First-principles data

Within DFT (r2SCAN), Bi at the Te position (BiTe) (site 4 of 7) in Cd$_{2}$Hg$_{4}$ZnTe$_{7}$ in Cm, No. 8 (1 out of 21) (remark: doubtful: two programs disagree under PBEsol) is found to have a c-axis lattice parameter of 26.49 angstrom.
Within DFT (PBEsol), Li substituting for Ga (site 2 of 3) in Sr2Au3Ga4Sb in C222 (1 in 12) is found to have a c-axis lattice parameter of 10.94 angstrom, a mean dopant-site bond length (CN = 4) of 2.655 angstrom and a volumetric strain based on volume per atom of 0.280 %.
Within DFT (r2SCAN), Lu at the Yb position (LuYb) in C14 YbOs$_{2}$ (1 out of 12) (remark: doubtful) is found to have a c-axis lattice parameter of 8.693 angstrom.
Within hybrid DFT (HSE06), O_F (10-fold site) in beta1-K₂ThF₆ (16.7% O) is found to have a c-axis lattice parameter of 3.840 angstrom, a mean dopant-site bond length (CN = 10) of 2.680 angstrom and a volumetric strain based on volume per atom of 2.629 %.
Within DFT (r2SCAN), Cl at the N position (ClN) in chalcopyrite-type CuPN$_{2}$ (1 out of 16) is found to have a c-axis lattice parameter of 7.962 angstrom, a mean dopant-site bond length (CN = 2) of 2.170 angstrom and a volumetric strain based on volume per atom of 5.889 %.
As at the O position (AsO) (site 1 of 2) in Pb$_{3}$O$_{4}$ in P4$_{2}$/mbc, No. 135 (1 out of 16) was studied in DFT (r2SCAN), where its c-axis lattice parameter equals 6.732 angstrom, its mean dopant-site bond length (CN = 3) equals 2.744 angstrom and its volumetric strain based on volume per atom equals 2.460 %.
Ge substituting for Te (site 5 of 5) in In7Te10 in R32 (1 in 20) was studied in DFT (r2SCAN), where its c-axis lattice parameter equals 19.33 angstrom, its mean dopant-site bond length (CN = 3) equals 2.635 angstrom and its volumetric strain based on volume per atom equals 0.407 %.
Within DFT (r2SCAN), Au at the Ir position (AuIr) in ZrIr$_{2}$Cu in P4/mmm, No. 123 (doped with 25% gold) is found to have a c-axis lattice parameter of 3.744 angstrom, a mean dopant-site bond length (CN = 12) of 2.800 angstrom and a volumetric strain based on volume per atom of 2.780 %.
Within DFT (r2SCAN), Cl at the O position (ClO) (next to 2 Ru) in layered perovskite Sr$_{2}$RuO$_{4}$ in I4/mmm, No. 139 (doped with 12.5% chlorine) is found to have a c-axis lattice parameter of 12.82 angstrom, a mean dopant-site bond length (CN = 2) of 2.320 angstrom and a volumetric strain based on volume per atom of 11.48 %.
S at the F position (SF) in SrPdF$_{6}$ in R$\bar{3}$, No. 148 (1 out of 24) was studied in DFT (PBEsol), where its c-axis lattice parameter equals 15.06 angstrom, its mean distance between the dopant and the closest atom equals 2.202 angstrom and its volumetric strain based on volume per atom equals -0.546 %.
Fe at the Ni position (FeNi) (4-fold site) in Ca$_{2}$RhNi$_{3}$Sb$_{4}$ in C222, No. 21 (1 out of 9) was studied in DFT (r2SCAN), where its c-axis lattice parameter equals 10.21 angstrom, its mean dopant-site bond length (CN = 4) equals 2.650 angstrom and its volumetric strain based on volume per atom equals 0.390 %.
Within hybrid DFT (HSE06), CsNa$_{2}$CuO$_{2}$ in Fmmm, No. 69 (remark: doubtful: two programs disagree under PBEsol) is found to have a c-axis lattice parameter of 10.19 angstrom.
Pb at the Tl position (PbTl) in PdTl$_{2}$F$_{6}$ in P$\bar{3}$m1, No. 164 (1 out of 6) was studied in hybrid DFT (HSE06) (remark: doubtful: two programs disagree under PBEsol), where its c-axis lattice parameter equals 5.112 angstrom.
Se$_{2}$Te in C2, No. 5 was studied in rev-vdW-DF2, where its c-axis lattice parameter equals 5.448 angstrom and its density equals 5.750 g cm⁻³.
Within DFT (r2SCAN), Pt at the Pd position (PtPd) (next to 4 Au, 4 In and 3 Pd) in Pd$_{3}$Au$_{2}$In$_{2}$Sn in R3m, No. 160 (doped with 16.7% platinum) (remark: doubtful: differences from other cells or methods may come from unequal k-meshes, smearings or other settings) is found to have a c-axis lattice parameter of 27.30 angstrom and a volumetric strain based on volume per atom of 0.315 %.
Within DFT (r2SCAN), Sn substituting for Mn (site 1 of 2) in CoMn2TiO6 in R3 (1 in 8) (remark: doubtful: two programs disagree under PBEsol) is found to have a c-axis lattice parameter of 14.00 angstrom.
Ag$_{2}$MoTe$_{4}$ in P$\bar{4}$2m, No. 111 was studied in r2SCAN+rVV10 (remark: doubtful: two programs disagree under rev-vdW-DF2), where its c-axis lattice parameter equals 5.990 angstrom and its density equals 6.138 g cm⁻³.
Within r2SCAN+D3(BJ), PtSSe in P$\bar{3}$m1, No. 164 (remark: doubtful) is found to have a c-axis lattice parameter of 20.74 angstrom.
Within DFT (r2SCAN), I at the Te position (ITe) (6-fold site) in Rb$_{2}$SnTe$_{5}$ in Fmmm, No. 69 (1 out of 20) is found to have a c-axis lattice parameter of 16.04 angstrom, a mean dopant-site bond length (CN = 2) of 3.346 angstrom and a volumetric strain based on volume per atom of 1.485 %.
Experiment gives SrH12O6Cl2 (P321) a = 7.963, c = 4.125 Å. Within hybrid DFT (HSE06), SrH$_{12}$O$_{6}$Cl$_{2}$ in P321, No. 150 (remark: doubtful: two programs disagree under PBEsol) is found to have a c-axis lattice parameter of 4.213 angstrom.
Within r2SCAN+rVV10, Sb at the Te position (SbTe) (site 1 of 4) in ordered MoS$_{0.75}$Se$_{0.25}$Te in P3m1, No. 156 (1 out of 12) (remark: doubtful: two programs disagree under rev-vdW-DF2) is found to have a c-axis lattice parameter of 26.96 angstrom.
In at the Ge position (InGe) in rhombohedral GeTe (1 out of 27) was studied in DFT (r2SCAN) (remark: doubtful: the k-mesh, or the interpolation on it, may be too coarse), where its c-axis lattice parameter equals 11.22 angstrom and its mean dopant-site bond length (CN = 6) equals 3.124 angstrom.
Within hybrid DFT (HSE06), Ir at the In position (IrIn) in InGaS$_{3}$ in P6$_{1}$, No. 169 (1 out of 6) is found to have a c-axis lattice parameter of 17.97 angstrom, a mean dopant-site bond length (CN = 5) of 2.341 angstrom and a volumetric strain based on volume per atom of -1.279 %.
Within DFT (r2SCAN), Pd at the Cu position (PdCu) in CuO in P4$_{2}$/mmc, No. 131 (doped with 25% palladium) is found to have a c-axis lattice parameter of 5.175 angstrom, a mean dopant-site bond length (CN = 4) of 2.032 angstrom and a volumetric strain based on volume per atom of 4.116 %.